H-Si(110) surface with each top Si atom singly terminated, etch step (*Si)(*SiH)2SiH + CF3(g) → (*Si)(*SiH)2Si• + CHF3(g) (CF3• taking H), computational cell spanning 1.25 nm² in the surface plane | transition-state theory on HSE06-D3(BJ)//r²SCAN+rVV10 with a ωB97M-V cluster correction (remark: r2SCAN+rVV10 missed its lab check on barriers; semilocal DFT tends to lower or remove radicals' barriers) | log10 of the rate of passage through the TS in s⁻¹ per free site from the gas-phase reactant at 1 Torr and 25 °C 2.3 | log10 of the rate of passage through the TS in s⁻¹ per free site from the gas-phase reactant at 1 Torr and 250 °C 2.4 | log10 of the rate of passage through the TS in s⁻¹ per free site from the gas-phase reactant at 1 Torr and 600 °C 2.6 | common logarithm of the rate coefficient in s⁻¹ for crossing the barrier from the adsorbed state at 25 °C 10.9
isolated Mg adatom on clean Ta-terminated θ-TaN(0001) | rev-vdW-DF2 | adatom–Ta bond length (shortest) at the lowest-barrier diffusion transition state 2.83 angstrom | adatom height at the transition state of the easiest hop, relative to the clean surface's outermost atom 2.37 angstrom | Bader charge at the transition state for the most favourable hop 0.95 e | absolute Hirshfeld spin moment of the adatom at the saddle point of the easiest hop 0.00 Bohr magnetons
pristine NiAl (110) facet, surface Ni atom (bonded to 6 Al and 4 Ni, and to C of the adsorbate; 0.1 Å below the adsorbate-free surface's top heavy atom; one of 2 alike) beside reacted GaMe3 (split into C2H6Ga (on Ni) and CH3 (on Al and Ni)), surface concentration Γ = 1.08 nm⁻² | PBEsol ΔSCF on r²SCAN+rVV10 geometries (remark: its lab check passed, but had no case like this; other products may be lower) | Fermi-referenced Ni 2p3/2 XPS binding energy calibrated to a single measured peak 852.60 eV | EB(Ni 2p3/2) − EB(substrate Ni 2p3/2) -0.27 eV
dissociation of adsorbed N(CH3)2 into CH3NCH2* and H* on Si-terminated CoSi2(111) | optB88-vdW//rev-vdW-DF2 (remark: the same calculation in rev-vdW-DF2 missed its lab check) | forward barrier Ea,fwd, referenced to the adsorbed reactant 1.19 eV
α-cristobalite SiO2(101) with single silanols (one OH per surface Si) at 4.9 per nm², reaction O-HfCl3* + H2O → O-HfCl2(OH)* + HCl (co-reactant's ligand exchange; following O-H* + HfCl4 → O-HfCl3* + HCl; the grafted Hf is bonded to one O and one OH of the surface), cell cross-section 1.63 nm² parallel to the surface | RPBE//r²SCAN+rVV10 (remark: r2SCAN+rVV10 missed its lab check on barriers) | forward reaction barrier from the adsorbed state 0.87 eV | ETS − E(separated reactants) 0.36 eV | reverse barrier from the adsorbed products -0.01 eV | energetic span δE, max(Ej − Ei) with state j after state i, desorption included 0.88 eV
low-density a-InGaZnO4 (ρ = 5.53 g/cm³), O atom (bonded to 3 In and 1 Ga; 3.38 Å from the defect) at interstitial H (charge -1; as H on metal; nearest metals In at 1.8 Å, In at 2.1 Å, Zn at 2.9 Å, In at 3.4 Å and In at 3.5 Å) | LAK on r²SCAN geometries (remark: such values missed their lab check; a learned potential made the glass; usually not the lowest form at this charge) | ¹⁷O quadrupole coupling C_Q (eQV_zz/h) -2.67 MHz
Ru(0001) surface with a 1/4 ML p(2×2) oxygen adlayer in hcp hollow sites, C atom (in C7H5O2Ru; bonded to O and Ru, and to 3 Ru of the surface; one of 2 alike) of reacted RuCpEt(CO)2 (split into C7H5O2Ru (on Ru) and C2H5 (on Ru)), surface concentration Γ = 0.99 nm⁻² | r²SCAN on r²SCAN+rVV10 geometries (remark: other products may be lower) | Q_Bader of C (ground state) 0.50 e | Bader charge of C with the core hole (hole charge included) -0.20 e | Bader electron gain ΔN of the adsorbate in response to core ionization (overestimates the transferred charge) 1.08
gaseous Si(NEtMe)(OMe)2, name: (ethylmethylamido)dimethoxosilicon | ωB97X-D3(BJ) | Si–N separation 1.715 angstrom | silicon–oxygen distance (centre to ligand) 1.656 angstrom | narrowest N–Si–O angle 104 ° | maximum N–Si–O valence angle 110 ° | angle O-Si-O 112 °
HfZrO4 (space group Cmmm), interstitial Na, with the pure elements as reservoirs | rev-vdW-DF2 with HSE06 band edges (remark: a lower state may be missing; not checked against measurements) | defect formation enthalpy with the Fermi energy at midgap 0.39 eV | lowest-formation-energy charge state at midgap 1 e
the gas-phase dissociative ionization e⁻ + Sn(OH)(acac) → Sn(OH) + acac⁺ (rearranged) + 2 e⁻, acac: acetylacetonato | r²SCAN-D4//ωB97X-D3(BJ) (remark: not checked against measurements) | reaction threshold energy from thermochemistry at 0 K 12.31 eV
rhombohedral Pb2ZrTiO6 (PZT 50/50) (space group R3m, #160), carbon replacing oxygen, 9b site bonded to 1 Zr, 1 Ti and 1 Pb, average bond length 2.19 Å | HSE (remark: an unsure finite-size correction; the host's gap is unsure) | (+6/+4) transition level above the valence band 2.32 eV | (+6/+4) transition level below the conduction band 1.61 eV
hexagonal Os (osmium) (space group P6_3/mmc, #194), shear displacement of 1/3[1-100] across the (0001) slip plane, ε⊥ = −3% (tension positive), energies as enthalpies at the resulting constant normal stress | RPBE on r²SCAN geometries (remark: not checked against measurements) | γus (normal relaxation only) 1566 mJ/m² | GSFE at full slip (normal relaxation only) 950 mJ/m²
the reaction Al(CH3)3Br* → Al(CH3)3* + Br* on Al/Sc-terminated Al3Sc(111) | harmonic transition-state theory on r²SCAN+rVV10//rev-vdW-DF2 (remark: the same calculation in rev-vdW-DF2 missed its lab check on barriers; an adsorbate has partly split) | log10 of the forward rate constant in s⁻¹ at 200 °C 11.8 | log10 of the forward rate constant in s⁻¹ at 300 °C 11.9 | log10 of the forward rate constant in s⁻¹ at 400 °C 12.0
Mg,O-codoped wurtzite Al0.67Sc0.33N with 2.08% of the cation sites occupied by Mg and 2.08% of the anion sites by O, zero stress, one Al31Sc16MgN47O special quasirandom structure (SQS) | HSE | low-frequency dielectric constant for E ⊥ c, clamped cell 9.19 | clamped static relative permittivity along the c axis 12.92
bare molybdenum(110), reaction HBpin → B(pin)* + H* (HBpin = pinacolborane), cell footprint 1.12 nm², gas pressure set to 10 Pa | transition-state theory on optB88-vdW//r²SCAN+rVV10 (remark: r2SCAN+rVV10 missed its lab check on sticking probabilities) | log10 of the rate constant from the adsorbed state in s⁻¹ at 250 °C 12.9 | log10 of the reverse rate constant in s⁻¹ at 250 °C 10.3 | log10 of the reactive sticking probability at 250 °C 0.0
F_O in amorphous In-Ga-Zn-O (In:Ga:Zn = 2:1:2), at an O site with original bond lengths of 1.78 and 1.91 Å (Ga–O) and 2.15 Å (In–O) | HSE06 (relaxed in HSE06) (remark: a learned potential made the glass; not checked against measurements; one site in one model; the glass itself moved as HSE06 relaxed it) | V_O filling energy per ½F2 (charge 0 vacant, +1 occupied, εF at the CBM, negative if energy is released) -4.29 eV | V_O filling energy per ½F2 (charge +2 vacant, +1 occupied, εF at the CBM, negative if energy is released) -4.00 eV
the gas-phase dissociation TiCl3(OH)⁺ → TiCl2(OH) + Cl⁺ | ωB97M-V//ωB97X-D3(BJ) (remark: not checked against measurements) | fragmentation energy at 0 K 5.75 eV
Ce-doped t-ZrO2 (P42/nmc, 3.12% Ce on cation sites), zero stress, one Zr31CeO64 special quasirandom structure (SQS) | r²SCAN | smallest pseudocubic lattice constant 5.104 angstrom | intermediate edge length of the pseudocubic cell 5.104 angstrom | maximum pseudocubic lattice parameter 5.236 angstrom
the gas-phase protolysis Ru(CH3)Cp(CO)2 + HI → RuCpI(CO)2 + CH4 | PBE0-D3(BJ)//ωB97X-D3(BJ) (remark: the same calculation in ωB97M-V missed its lab check on transition metals' reaction enthalpies) | ΔH_rxn at 298 K -149.3 kJ/mol
otherwise clean (11-20)-oriented GaN surface, reaction H2(g) + Cl* → H* + HCl(g) (exchange with a surface group; the molecule's H atom bonds to the surface group's Cl atom, and the rest of the molecule stays on the surface) at a surface Ga atom, next to an H-covered N atom, in-plane cell area 1.14 nm² | rev-vdW-DF2//r²SCAN+rVV10 (remark: not checked against measurements; the saddle covers only part of the step) | forward reaction barrier from the adsorbed state 1.10 eV | ETS − E(separated reactants) 0.98 eV | reverse reaction barrier measured from an intermediate 0.72 eV | energetic span δE, max(Ej − Ei) with state j after state i, desorption included 1.22 eV
cubic Rh (rhodium) (space group Fm-3m, #225), unsupported 1.1-nm-thick nanosheet with (111) faces, made, slab of 5 atomic layers, ordered N adlayer (8 atoms/nm²) on the top surface | PBEsol on rescaled r²SCAN geometries (remark: not checked against measurements) | E_ads per N atom (vs. ½ N2, negative = exothermic, ZPE excluded) -0.18 eV
dissociative electron attachment to gas-phase MoOCl(NH2) yielding Cl⁻ and MoO(NH2) | B2GP-PLYP-D3(BJ)//ωB97X-D3(BJ) (remark: not checked against measurements; a ground state's spin is unsure) | reaction threshold energy from thermochemistry at 0 K 0.95 eV
MoF6 bound to the silicon-terminated (10-11) face of hexagonal-phase MoSi2 | detailed balance with unit sticking on r²SCAN+rVV10//rev-vdW-DF2 (remark: the same calculation in rev-vdW-DF2 missed its lab check on binding energies; the surface itself rearranges) | base-10 logarithm of the desorption rate constant in s⁻¹ at 200 °C -12.7 | base-10 logarithm of the desorption rate constant in s⁻¹ at 300 °C -7.9 | base-10 logarithm of the desorption rate constant in s⁻¹ at 400 °C -4.5
Ga in place of one Si atom in the top plane of the Co/Si-terminated CoSi(100) surface | rev-vdW-DF2 | perpendicular height of gallium measured from the outermost atoms of the clean surface 0.21 angstrom | deviation of the gallium atom from the regular lattice position 0.21 angstrom | r(Ga–nearest Co) 2.42 angstrom | r(Ga–nearest Si) 2.70 angstrom | Bader effective charge of Ga 0.25 e | maximum host-atom displacement Δr_max 0.08 angstrom
fluorine substituting for oxygen in amorphous indium zinc oxide with In:Zn = 1:5, O site, original bond lengths 1.98 Å (Zn), 2.09 Å (In), 2.10 Å (In) | HSE (remark: a learned potential made the glass; not checked against measurements; one site in one model; in a larger cell the conduction band may take its electrons; includes a lasting rearrangement of the glass) | (+1/-1) transition level below the conduction band -0.52 eV
tetragonal (P42/nmc) Hf0.5Zr0.5O2 co-doped with Y on 6.25% and Ga on 6.25% of the cation sites, with compensating vacancies on 3.12% of the O sites, zero stress, one Hf14Zr14Y2Ga2O62 special quasirandom structure (SQS) | r²SCAN+rVV10 | Bader charge of Y (average) 2.26 e | Bader charge of Hf (average) 2.73 e | Bader charge of Zr (average) 2.69 e | Bader charge of Ga (average) 1.99 e | Bader charge of O (average) -1.36 e
hexagonal YAgPb intermetallic (space group P-62m, #189), r2SCAN-optimized geometry | HSE06 + Boltzmann transport with a constant mean free path (remark: the same calculation in r2SCAN missed its lab check; so anisotropic that a polycrystal's value can lie far from the mean) | ordinary Hall coefficient R0 at 295 K in a weak field parallel to a (negative for electron-like carriers) -66.0 ×10⁻¹⁰ m³/C | low-field ordinary RH (295 K, H ∥ c) 136 ×10⁻¹⁰ m³/C | direction-averaged ordinary low-field Hall coefficient RH at 295 K (negative for electrons) 1.26 ×10⁻¹⁰ m³/C
gas-phase reaction cyclo[C(CH3)(SiI3)CHCHCHCH] → MeCp + SiI3 | RPBE//PBE0-D3(BJ) (remark: not checked against measurements) | enthalpy of reaction at 298 K 168.2 kJ/mol
conversion of adsorbed CH2CH(CH)O and adsorbed oxygen into adsorbed CHCH(CH)O and adsorbed OH on Ir(211) | optB88-vdW//rev-vdW-DF2 (remark: the same calculation in rev-vdW-DF2 missed its lab check) | ETS − EIS, with the reactants adsorbed separately as the initial state 1.66 eV
adsorbate-free Cu2O(111), ordered monolayer of the carboxylic acid C12H22O2 (R-COOH → RCOO* + H*, R = undec-10-enyl, H* on a surface anion), packing density 4.84 molecules/nm², 3 per supercell | rev-vdW-DF2 (remark: not checked against measurements; a non-stoichiometric surface may be more stable; not every molecule is bonded to the surface; protons moved, so the layer isn't quite the equation's product; includes a rearrangement of the surface) | energy of reaction per attached molecule starting from the unfunctionalised substrate and the gas (negative if downhill) -2.06 eV | energy change per unit area on reaction of the gas with the uncoated surface (negative if energy is released) -10.0 eV/nm²
amorphous In-Ga-Zn oxide (In:Ga:Zn = 4:2:3), O atom (bonded to 2 In, 1 Ga and 1 Zn; 3.57 Å from the defect) at interstitial H (charge -1; as a hydroxyl; nearest metals In at 2.4 Å, In at 2.5 Å, Ga at 2.9 Å, Ga at 2.9 Å and In at 3.1 Å) | r²SCAN (remark: such values missed their lab check; a learned potential made the glass; it may ionize in a larger cell; metals trap two of the electrons, and in HSE06 such forms are almost never as stable as charge +1; includes a lasting rearrangement of the glass) | ¹⁷O quadrupole coupling C_Q (eQV_zz/h) 3.30 MHz | quadrupolar asymmetry 0.75
CNH2* → NH2* + C* on the Si/Ti-terminated C54-TiSi2(131) surface (a < b < c) | rev-vdW-DF2 (remark: this method missed its lab check; the surface itself rearranges) | forward barrier Ea,fwd, referenced to the adsorbed reactant 1.10 eV